DFT results

Calculations on substitutional Zn on the Ru site at the Σ5(310)[001] symmetric tilt grain boundary of CsCl-type RuAl (1.18 solute atoms per nm²) with r2SCAN yield a shortest Zn-Al distance of 2.39 Å, a shortest Zn-Ru distance of 2.50 Å, a Bader charge of the Zn solute of -0.02 e and an expansion normal to the boundary, relative to the clean one of 0.01 Å.